Calculated properties

At the r2SCAN meta-GGA level, interstitial manganese in aluminum nitride (in the lowest form on its migration path) (remark: the supercell may bias an open shell's anisotropy; not checked against measurements) shows a lowest principal value of the elastic dipole (positive if it expands the crystal) (charge +2, Fermi level at the valence band top) of 10.2 eV, a middle principal value of the elastic dipole (positive if it expands the crystal) (charge +2, Fermi level at the valence band top) of 12.2 eV and a highest principal value of the elastic dipole (positive if it expands the crystal) (charge +2, Fermi level at the valence band top) of 30.3 eV.